## trigonal In2Se in P-3m1, biaxially strained by -1% in the (11-20) plane
DFT (LDA) results
density of states within about 0.2 eV of the Fermi energy: 0.299 states/eV per atom
Fermi-surface average of v_F: 8.973 10⁵ m/s
strain energy per atom: 1.331 meV/atom
mean in-plane stress (negative in compression): -0.880 GPa

## tetragonal SnCaAgNaS4 in I-4
vdW-DF3-opt2 results
ΔH_f: -0.97 eV per atom